Q: What does optB88-vdW//rev-vdW-DF2 give for Si₃H₈(ad) → SiH₃SiH₂SiH₂(ad) + H(ad) on Co/Si-terminated CoSi(100) precovered with PF₃ at 4.3 × 10¹⁴ cm⁻² (1.17 nm² cell) (remark: not checked against measurements; an adsorbed state may be short-lived)?
A: The ΔEr (each adsorbed species calculated separately) is -0.02 eV.

Q: What does PBEsol (partly with r2SCAN force constants) + T-matrix and Boltzmann transport give for Mn incorporated on the Ga sublattice in beta-Ga₂O₃ (C2/m, #12) (octahedral Ga site, neutral, 4 unpaired electrons, 1e20 defects/cm³, 300 K, relaxation-time approximation) (remark: the same calculation in r2SCAN missed its lab check; leaves out scattering by the defect's spin or reorientation)?
A: The phonon frequency at 50% thermal conductivity accumulation is 2.2 THz and the phonon MFP Λ at κ_cum/κL = 50% is 73 nm.

Q: What does r²SCAN give for a complex of the Ga self-interstitial and P incorporated on the N sublattice in wurtzite GaN (charge +1, C1 symmetry, local vibrational mode: the 2nd highest of 4 found about its light atoms, in a phonon gap)?
A: The kinetic energy distribution (KED) fraction for the P atom in the defect is 0.74, the squared amplitude of the normalized mass-weighted eigenvector on a Ga atom 2.28 Å from the defect P is 0.10, the squared amplitude of the normalized mass-weighted eigenvector on a Ga atom 2.25 Å from the defect P is 0.09 and the tilt of the defect P atom's oscillation direction away from the c-axis is 23 °.

Q: What does r²SCAN give for Cr diffusion via vacancies in HfC (Fm3̄m, #225) (on Hf's site, paired with a vacancy of Hf)?
A: The Bader charge of Cr in the lowest-energy configuration is 1.33 e, the m_Cr, lowest-energy state is 2.21 μ_B, the relaxation volume in the lowest-energy state is -3.8 Å³ and the closest Cr-C contact in the lowest-energy structure is 2.08 Å.

Q: What does a mean-field microkinetic model on rev-vdW-DF2 (worse than guessing on published processes) give for thermal ALD of Cu on Cu(111) from Cu(acac)2, then AlH3(N(CH3)3) (doses: 10 Pa for 2 s then 100 Pa for 10 s, with 5 s purges, acac: acetylacetonate) (remark: this model missed its lab check; the precursor already loosens a ligand as it lands; the model has no sink for the precursor's carbon, so any that stays limits growth; the cycles deposit an excess of the co-reactant's metal, off the film's composition, with solid Cu9Al4 favoured; the co-reactant alone keeps depositing its own metal)?
A: The net Cu deposition per ALD cycle at 300 °C is 6.7 atoms/nm² and the net Cu deposition per ALD cycle at 400 °C is 7.4 atoms/nm².

Task: estimate the PBEsol on HSE06 geometries result for Fe on Y's site in cubic Y2O3 (Ia-3) (charge +2, spin 3/2, on the Y site with 6 O at a mean 2.28 Å, about S6 symmetry, nucleus: O with 1 Fe at 1.94 Å and 3 Y at 2.39 to 2.42 Å, 1.94 Å from the atom with the most spin, mean of 6 alike).
Answer: Fermi contact hyperfine coupling a_iso of ¹⁷O -2.27 MHz, A_dip(¹⁷O) (A∥ = A_iso + 2A_dip) 4.62 MHz, electric quadrupole interaction constant eQV_zz/h of O-17 -5.65 MHz and net unpaired spin inside the atomic Voronoi polyhedron 0.062 electrons

Q: What does HSE06 give for a complex of Ti incorporated on the Hf sublattice and Al incorporated on the Si sublattice in hafnon (HfSiO₄) (in its lowest form at each charge) (remark: the supercell may bias an open shell's anisotropy; not checked against measurements)?
A: The Fermi level above EV at which the stable charge state changes between 0 and -1, for a hydrostatic volume change of -1.5% is 0.708 eV, the Fermi level above EV at which the stable charge state changes between 0 and -1, for a hydrostatic volume change of +1.5% is 0.715 eV, the defect level E(0/-1) − Ev, (001) biaxial strain of -2% is 0.669 eV, the defect level E(0/-1) − Ev, (001) biaxial strain of +2% is 0.727 eV, the Fermi level above EV at which the stable charge state changes between 0 and -1, for the lowest-energy defect orientation at -1% strain under uniaxial stress along [100] is 0.734 eV and the Fermi level above EV at which the stable charge state changes between 0 and -1, for the lowest-energy defect orientation at +1% strain under uniaxial stress along [100] is 0.750 eV.

Q: What does HSE06 give for interstitial O near the interface of amorphous HfO2 on amorphous In3GaZn2O8 (0.3 Å into the amorphous In3GaZn2O8 from interface 2, bonded to 1 Hf + 1 In + 1 O at charge 0, bonded to 2 Hf + 1 In at charge -2) (remark: one site in one model; one charge is only metastable; the glass itself may hold the carrier; not converged with the cell's size; its depth differs with its charge; this method missed its lab check)?
A: The (0/-1) charge transition level above the a-In₃GaZn₂O₈ VBM is 2.81 eV, the Ec − E(0/-1), amorphous In₃GaZn₂O₈ is -0.55 eV, the (0/-1) charge transition level above the a-HfO₂ VBM is 2.79 eV and the Ec − E(0/-1), amorphous HfO₂ is 2.77 eV.